First-principles data

formula; space group; theory; result
HgCdPI; Pmma; r²SCAN+rVV10; "elastic shear modulus 10 GPa; E-modulus 28 GPa"
V5CAs3; P63/mcm; PBEsol; net spin moment 0.0 Bohr magnetons per atom